1. Li2CaAg2Sb2 (R-3m): DFT-r2SCAN theoretical density 5.548 g/cm³, mean nearest-neighbor separation 2.851 Å, unit-cell parameter a 4.674 Å, c 24.36 Å, mean distance between the antimony site and the 10 closest atoms 3.019 Å
2. UFeAl (P-62m): DFT-PBEsol theoretical density 11.28 g/cm³, mean nearest-neighbor separation 2.575 Å, unit-cell parameter a 6.425 Å, c 3.964 Å, mean distance between the aluminum site and the 12 closest atoms 2.791 Å [observed: a = 6.672 Å (Fe2P type)]
3. rhombohedral AgAu$_{8}$In$_{3}$ (R3m): DFT-r2SCAN theoretical density 13.90 g/cm³, mean nearest-neighbor separation 2.863 Å, unit-cell parameter a 5.522 Å, c 27.52 Å, average distance from the Au site to the atoms in its nearest-neighbour shell 2.899 Å
4. hexagonal GeHBr$_{3}$ (P6$_{3}$): r2SCAN+D3(BJ) theoretical density 3.448 g/cm³, mean nearest-neighbor separation 1.979 Å, unit-cell parameter a 7.163 Å, c 6.792 Å, average distance from the Ge site to the atoms in its nearest-neighbour shell 1.511 Å